r2SCAN meta-GGA run on Pr2US5 (#62) finished: nearest neighbours (U–S) = 2.67 Å, nearest neighbours (Pr–S) = 2.94 Å
r2SCAN meta-GGA run on HfTiGe (P-62m) finished: nearest neighbours (Ti–Ge) = 2.55 Å, nearest neighbours (Hf–Ge) = 2.83 Å
r2SCAN meta-GGA run on LaRu2AlC (#63) finished: nearest neighbours (Ru–C) = 1.87 Å, nearest neighbours (Ru–Al) = 2.57 Å, nearest neighbours (La–C) = 2.81 Å
r2SCAN meta-GGA run on Cr5Te6Se2 (#12) finished: nearest neighbours (Cr–Se) = 2.57 Å, nearest neighbours (Cr–Te) = 2.66 Å
r2SCAN meta-GGA run on VPd14Zn (P4/mmm) finished: nearest neighbours (V–Pd) = 2.70 Å, nearest neighbours (Pd–Pd) = 2.71 Å, nearest neighbours (Pd–Zn) = 2.72 Å
r2SCAN meta-GGA run on Rh5Ga2As (#55) finished: nearest neighbours (Rh–As) = 2.40 Å, nearest neighbours (Rh–Ga) = 2.47 Å
r2SCAN meta-GGA run on SrTaS3 (Pnma) finished: nearest neighbours (Ta–S) = 2.40 Å, nearest neighbours (Sr–S) = 3.04 Å
r2SCAN+rVV10 run on K3DyY2S6 (#12) finished: nearest neighbours (Dy–S) = 2.75 Å, nearest neighbours (Y–S) = 2.76 Å, nearest neighbours (K–S) = 3.16 Å
r2SCAN meta-GGA run on TiIr4Al3 (I4/mmm) finished: nearest neighbours (Ir–Al) = 2.60 Å, nearest neighbours (Ti–Ir) = 2.65 Å
r2SCAN meta-GGA run on Sc2MoB6 (P6/mmm) finished: nearest neighbours (B–B) = 1.76 Å, nearest neighbours (Mo–B) = 2.45 Å, nearest neighbours (Sc–B) = 2.47 Å
r2SCAN+U run on Cu2(PO4)(OH) (P21/c) finished: nearest neighbours (H–O) = 0.97 Å, nearest neighbours (P–O) = 1.52 Å, nearest neighbours (Cu–O) = 1.93 Å
r2SCAN meta-GGA run on Ba2Ca3Au2 (#12) finished: nearest neighbours (Ca–Au) = 3.02 Å, nearest neighbours (Ba–Au) = 3.38 Å
r2SCAN+U run on MoO(PO4) (#43) finished: nearest neighbours (P–O) = 1.53 Å, nearest neighbours (Mo–O) = 1.71 Å
r2SCAN meta-GGA run on Ba3LaTa3O12 (#160) finished: nearest neighbours (Ta–O) = 1.87 Å, nearest neighbours (La–O) = 2.44 Å, nearest neighbours (Ba–O) = 2.70 Å
r2SCAN meta-GGA run on Rh2Ga5 (#15) finished: nearest neighbours (Rh–Ga) = 2.46 Å
r2SCAN+U+rVV10 run on K3MnCl5 (#140) finished: nearest neighbours (Mn–Cl) = 2.34 Å, nearest neighbours (K–Cl) = 3.04 Å